DFT results

1. AlInGa4P4As2 (Cm): DFT (PBEsol) mass density 4.415 g/cm³, mean distance to the closest neighbouring atom 2.387 Å, unit-cell parameter a 6.839 Å, b-axis lattice constant 11.86 Å, unit-cell parameter c 6.838 Å, interaxial angle β in the conventional cell 109.7 °
2. Sc2Ge2SeS4 (P3m1, no. 156): rev-vdW-DF2 mass density 3.864 g/cm³, mean distance to the closest neighbouring atom 2.629 Å, unit-cell parameter a 3.784 Å, unit-cell parameter c 15.33 Å, mean interatomic distance between selenium and its 3 nearest neighbouring atoms 2.595 Å, mean interatomic distance between sulfur and its 3 nearest neighbouring atoms 2.650 Å
3. Pb4Te3S (Pm-3m, no. 221): DFT (PBEsol) mass density 8.178 g/cm³, mean distance to the closest neighbouring atom 3.160 Å, unit-cell parameter a 6.321 Å, mean interatomic distance between sulfur and its 6 nearest neighbouring atoms 3.160 Å, mean interatomic distance between tellurium and its 6 nearest neighbouring atoms 3.160 Å
4. Cd2GeSiO6 (R3, no. 146): DFT (PBEsol) mass density 6.416 g/cm³, mean distance to the closest neighbouring atom 1.897 Å, unit-cell parameter a 5.019 Å, unit-cell parameter c 15.01 Å, mean interatomic distance between cadmium and its 3 nearest neighbouring atoms 2.188 Å
5. Y4P3N (Pm-3m): DFT (PBE) mass density 4.585 g/cm³, mean distance to the closest neighbouring atom 2.756 Å, unit-cell parameter a 5.513 Å, mean interatomic distance between nitrogen and its 6 nearest neighbouring atoms 2.756 Å, mean interatomic distance between phosphorus and its 6 nearest neighbouring atoms 2.756 Å
6. Sr2MnSnO6 (P-3m1, no. 164): DFT (PBE) mass density 5.069 g/cm³, mean distance to the closest neighbouring atom 2.085 Å, unit-cell parameter a 5.654 Å, unit-cell parameter c 5.264 Å, mean interatomic distance between strontium and its 9 nearest neighbouring atoms 2.779 Å
7. Si6C3Sn2Ge (Cm): DFT (PBE) mass density 4.047 g/cm³, mean distance to the closest neighbouring atom 2.082 Å, unit-cell parameter a 6.347 Å, b-axis lattice constant 11.00 Å, unit-cell parameter c 6.409 Å, interaxial angle β in the conventional cell 109.3 °
8. Ga2AlAs3 (Pm, no. 6): DFT (PBEsol) mass density 4.763 g/cm³, mean distance to the closest neighbouring atom 2.452 Å, unit-cell parameter a 6.938 Å, b-axis lattice constant 4.006 Å, unit-cell parameter c 9.812 Å, interaxial angle β in the conventional cell 90.00 °
9. Ta5WNb2C6 (Pm): DFT (PBEsol) mass density 13.29 g/cm³, mean distance to the closest neighbouring atom 2.174 Å, unit-cell parameter a 5.364 Å, b-axis lattice constant 3.099 Å, unit-cell parameter c 10.28 Å, interaxial angle β in the conventional cell 99.99 °
10. Hf3ZrN4 (Pm-3m, no. 221): r2SCAN meta-GGA mass density 12.19 g/cm³, mean distance to the closest neighbouring atom 2.265 Å, unit-cell parameter a 4.531 Å, mean interatomic distance between hafnium and its 6 nearest neighbouring atoms 2.265 Å, mean interatomic distance between zirconium and its 6 nearest neighbouring atoms 2.265 Å
11. Na4Li2CdCl8 (I4/mmm): DFT (PBE) mass density 2.431 g/cm³, mean distance to the closest neighbouring atom 2.721 Å, unit-cell parameter a 7.854 Å, unit-cell parameter c 11.11 Å, mean interatomic distance between sodium and its 6 nearest neighbouring atoms 2.779 Å, mean interatomic distance between lithium and its 6 nearest neighbouring atoms 2.779 Å
12. AlB3N4 (P-6m2): rVV10 mass density 2.248 g/cm³, mean distance to the closest neighbouring atom 1.567 Å, unit-cell parameter a 2.715 Å, mean interatomic distance between boron and its 3 nearest neighbouring atoms 1.567 Å, mean interatomic distance between aluminum and its 3 nearest neighbouring atoms 1.567 Å